{"compound": "PtRu", "space_group": "R-3m, #166", "system": "(0001) surface, sites: 2", "method": "the study of adsorption in the RPA (on RPBE's orbitals and structures)", "energy of H on one atom less that at its best other site, in the RPA [eV]": -0.02, "energy of CO on one atom less that at its best other site, in the RPA [eV]": -0.19}